ωB97X-D3(BJ) predicts that the protonolysis reaction HfI₄ + HN(CH₃)₂ → Hf(N(CH₃)₂)I3 + HI in the gas phase has a Hf–N internuclear separation for the new bond in the first-listed product of 1.97 Å, a Hf–N Mayer bond order in the first product (new bond) of 1.24, a first product's Hirshfeld charge on hafnium of 0.48 e, a H-I bond length in the second product (bond formed by the reaction) of 1.61 Å and a BO_Mayer(H–I) of the new bond in product 2 of 0.99.

DLPNO-CCSD(T)/CBS//B3LYP-D4 plus ωB97M-V/SMD solvation predicts that the aqueous cleavage of the Si-Ge bond of SiH2(OH)-GeH3 (a cluster model of SiGe) by acid hydrolysis with H3O⁺ (3 further explicit waters, etchant at 1 mol/L, direct path with no adduct) (remark: this method missed its lab check; in ωB97M-V/SMD it lies below a neighboring minimum, so is no barrier from that side; probably too high, as the hydronium must stay beside the bond) has a relative Gibbs energy of TS2 (2 H transfers, 25 °C, separated reactants = 0) of 118.7 kJ/mol.

HSE06 gives Ga vacancy near the pseudomorphic Al₀.₂₅Ga₀.₇₅N/GaN(0001) interface (Al₀.₂₅Ga₀.₇₅N side of interface 2, which is the N-polar (000-1) face of GaN, 6.1 Å in, 4 N nearest neighbours) (remark: one site in one model; a metastable level; a broken-symmetry spin state; this method missed its lab check) a trap energy E_T − E_v in GaN band-edge reference, vertical transition +1 → 0 of 0.97 eV, an E_rel (q: +1 → 0, after the vertical transition) of 0.37 eV, a trap energy E_T − E_v in GaN band-edge reference, vertical transition 0 → +1 of 0.24 eV, an E_rel (q: 0 → +1, after the vertical transition) of 0.36 eV and an offset ΔQ of the potential energy minima in the configuration coordinate diagram, +1/0 of 1.4 amu^½ Å.

r2SCAN+rVV10 predicts that the etch step H(g) → H (on the site's neighbour Si), with none of the surface's bonds parted (the first reaction of H• near the Si-Si back bond of (*Si)2SiCl2; once the site has reacted with 1 Cl2) on Si₀.₅Ge₀.₅(100)-(2×1):Cl (one Cl per dimer atom) (near the site: one Si that starts bonded to Si at 2.33, Si at 2.35, Si at 2.35 and Ge at 2.41 Å, 1.22 nm² cell) (remark: includes the strain of a crowded layer; one random arrangement of the alloy) has an equilibrium length of the product's new Si-H bond of 1.55 Å.